First-principles data

* BaCaNb4O8 (space group P2/c), no spin: DFT-r2SCAN energy of formation -2.87 eV per atom
* K2B2TeO6 (space group #166): DFT-r2SCAN energy of formation -1.98 eV per atom